At the HISS level, O-vacancy defect near the interface of an amorphous HfO<sub>2</sub> film on amorphous Al<sub>2</sub>O<sub>3</sub> (1.9 Å into the a-HfO<sub>2</sub> from interface 1) (remark: one site in one model; the defect moves or rebonds away from this site; a lower structure may be missing; the same calculation in HSE06 missed its lab check) shows a defect level (+2/-2) above E<sub>V</sub> of a-HfO<sub>2</sub> of 5.26 eV.
At the rev-vdW-DF2 level, the band of the O-H stretch of weakly hydrogen-bonded OH bonded to Al (one mode per cell) at the reacting site after the step O-H* + Hf(NMe2)4 → O-Hf(NMe2)3* + HNMe2 on AlN(10-10) fully covered with Al–OH and N–H groups (one adsorbate per top-layer Al or N) (lateral cell size 0.9 nm²) (remark: not checked against measurements; the product may have lower forms) shows a surface-normal component of the infrared intensity per cell of 31 km/mol.
According to r2SCAN on HSE06 geometries, Pb on the Ga site in gallium nitride (charge 0, spin 1/2, about C3v symmetry, nucleus: Ga with 4 N at 1.92 to 1.95 Å, 1.92 Å from the atom with the most spin, mean of 3 alike) (remark: the isotropic part lacks core polarization; in a test radical the isotropic part was over 25% off the all-electron value) has a Fermi contact term for ⁶⁹Ga of -20.0 MHz and a dipolar hyperfine coupling T(⁶⁹Ga) (A∥ = A<sub>iso</sub> + 2T) of 0.81 MHz.
According to r²SCAN, an In atom (bonded to 4 O; to 5 O without the defect; 1.94 Å from the defect) at an O vacancy (charge +2; the missing O was bonded to 1 In and 3 Zn; nearest metals In at 1.9 Å, Zn at 2.2 Å, Zn at 2.6 Å, Zn at 3.0 Å and Zn at 3.3 Å) in non-crystalline In-Zn oxide of metal composition In:Zn = 1:1 (remark: not checked against measurements; a learned potential made the glass; includes a lasting rearrangement of the glass; without the cell's charged background, about 0.2 eV higher per unit of positive charge; with the core hole its sign may differ) has a ΔE<sub>B</sub>(In 1s, initial state) with respect to the pristine-film In average of 0.61 eV and a ΔE<sub>B</sub>(In 1s, initial state) with respect to the same site in the defect-free cell of 0.65 eV.